LaAgSb₂ in P4/nmm, (100) face, 8.8 Å film by WC (remark: doubtful) => density of states N(E) averaged over approximately E_F ± 0.2 eV 0.291 states/eV per atom
Ti₂Pt₃Zn₂ in R3̄m, (0001) face, 6.6 Å film by r2SCAN+SOC => density of states N(E) averaged over approximately E_F ± 0.2 eV 0.527 states/eV per atom